Simulation summary

At the vdW-DF-cx level, a sheet of CaTlI3 in P21/m (4 layers) shows a hole effective mass mh* harmonically averaged over directions of 1.671 mₑ.
At the PET-OMat-S (machine-learned potential) level, a (010) slab of Al5AsNP3 in No. 44 (7.5 Å thick film) shows an E_surf of 0.77 J/m2.
At the DFT-HSE06 level, Co3FeSc2 in No. 194 (remark: doubtful: it includes the strain energy of another functional's geometry) shows a formation energy of -0.21 eV atom⁻¹.
According to DFT (LDA), a neutral vacant Ir site (13-fold site) in Al2Ir3Ta in No. 123 (24 atoms per supercell) has a density of states within about 0.4 eV of the Fermi energy of 0.348 states/eV per atom.
According to DFT-r2SCAN, CoGe2Mo2Ni in No. 26 has an average distance d_avg from Ni to the 4 nearest atoms of 2.320 angstrom.
At the DFT-r2SCAN level, an Au-on-Sn substitution in L12 Pd3Sn in No. 221 (25% Au-doped) shows a calculated energy separation between the highest filled and lowest empty states of 0.000 eV.
At the DFT-r2SCAN level, a (001) slab of ε-Au3In (5.1 Å thick film) shows a density of states within about 0.2 eV of the Fermi energy of 0.384 states/eV per atom.
According to HISS, a Re-on-Ta substitution in MoNTa in No. 129 (1 of 8 replaced) has a density of states within about 0.4 eV of the Fermi energy of 0.246 states/eV per atom.
According to GAM, a (010) slab of Ga2Rh2Sr in No. 70 (7.8 Å thick film) has an E_surf of 1.03 J/m2.
According to DFT-r2SCAN, a neutral vacant vanadium site (14-fold site) in V8W5 in No. 166 (52 atoms per supercell) has a largest displacement magnitude among host-lattice atoms of 1.134 angstrom.
At the vdW-DF3-opt2 level, a (100) slab of AsCaGeRu2 in No. 107 (8.4 Å thick film) (remark: doubtful: it includes the strain energy of another functional's geometry) shows an E_surf of 1.80 J/m2.
According to HISS, Ba substituting for Sr in LiSr4B3N6 in Im-3m (1 in 16) has a calculated largest gap near EF of 3.832 eV and a calculated energy separation between the highest filled and lowest empty states of 3.832 eV.
According to DFT-PBEsol, a neutral vacant Y site (4-fold site) in AgY4 in No. 139 (silver-rich, 25 atoms/cell) has a formation energy of 1.70 eV.
According to PET-OMat-S (machine-learned potential), Co4GaAl3 in Pmmm has an atomic volume of 11.7 Å³ per atom.
At the DFT-HSE06 level, a (110) slab of AgIn2SbTe2 in No. 36 (13.7 Å thick film) shows a mean nearest-neighbor separation of 2.766 angstrom, a slab thickness between the outermost nuclei of 12.03 angstrom and a minimum atomic pair distance r_min of 2.714 angstrom.
According to DFT-PBEsol, ordered Hf0.5Ti0.5NiSi in No. 160 has a softest optical mode frequency at q = 0 (negative if unstable) of 134.8 cm-1.
At the HSE12 level, a (100) slab of GaI4Na3 in No. 139 (16.0 Å thick film) (remark: doubtful: it includes the strain energy of another functional's geometry) shows an E_surf of 0.09 J/m2.
At the r2SCAN+rVV10 level, a (11-20) slab of AgAlCo2 in No. 187 (8.0 Å thick film) (remark: doubtful: it includes the strain energy of another functional's geometry) shows an E_surf of 1.69 J/m2.
According to DFT-HSE06, a Mn-on-vanadium substitution in orthorhombic O5V2 in No. 59 (1 of 8 replaced) (remark: doubtful: it includes the strain energy of another functional's geometry) has a substitution energy E_sub of 5.07 eV.
According to optB88-vdW, an ultrathin sheet of SiTe3Y in No. 162 (number of layers: 1) has an electron band mass of 0.41 mₑ.
At the rVV10 level, an ultrathin sheet of CF2Sc2 in No. 164 (4 monolayers) shows an electron affinity χ of 4.12 eV.
At the r2SCAN+SOC level, the (010) surface of Pb3SnS4 in C2/m (8.3 Å film) shows an E_vac − E_VBM of 4.71 eV.
According to DFT-HSE06, a sheet of Bi2STeI2 (remark: doubtful) has an E_vac − E_VBM of 6.62 eV.
According to SOGGA, a Li-on-Ga substitution (14-fold site) in CoGa3Sc in No. 221 (1 of 18 replaced) has a density of states within about 0.4 eV of the Fermi energy of 0.488 states/eV per atom.
According to MEAM (force field), a (100) slab of Pt7Ti in No. 139 (5.8 Å thick film) has an E_surf of 2.55 J/m2.
At the DFT-HSE06 level, a Bi-on-As substitution in As2FeLiO7 in No. 5 (1 of 6 replaced) shows a calculated largest gap near EF of 2.574 eV, a calculated energy separation between the highest filled and lowest empty states of 2.574 eV, a total spin moment per cell of 15 μB and a highest spin magnetic moment among all atomic sites of 4.243 μB.
At the PBEsol+DMFT level, neutral Mn on the Sc site in B2FeMnSc in No. 119 (25 atoms per supercell) shows a maximum long-time d-shell magnetic moment in the paramagnetic phase of 3.336 μB and a largest unscreened (instantaneous) d-shell local moment of 3.566 μB.
At the PET-OMAD-S (machine-learned potential) level, a neutral vacant Ge site (site 3 of 4) in ordered PtNiGe1.25Si0.75 in No. 8 (32-site supercell, all Δμ = 0 relative to the elemental phases) shows a formation energy of 1.32 eV.
At the DFT-r2SCAN level, a (11-20) slab of NiPt2Ru3 in No. 156 (6.8 Å thick film) shows a density of states within about 0.2 eV of the Fermi energy of 1.386 states/eV per atom.
According to PET-OMAD-S (machine-learned potential), ordered TiAgCuAl0.25Ga0.75 in No. 215 has a Voigt–Reuss–Hill shear modulus of 20.86 GPa, a polycrystalline Young's modulus (Hill) of 59.29 GPa, a maximum phonon frequency at Γ (simulation cell) of 286.5 cm-1, a mixing energy relative to TiAgCuAl and TiAgCuGa in the F-43m structure of 0.021 meV per atom and a ν_VRH of 0.421.
At the PET-OMAD-S (machine-learned potential) level, a Sb-on-Ge substitution (site 3 of 3) in ordered Ge0.625Si0.375 in No. 115 (1 of 20 replaced) shows a substitution energy E_sub of 0.75 eV.
At the DFT-HSE06 level, a S-on-P substitution (next to 1 B) in AlBInP3 in No. 156 (1 of 27 replaced) shows a calculated largest gap near EF of 0.992 eV and a calculated energy separation between the highest filled and lowest empty states of 0.000 eV.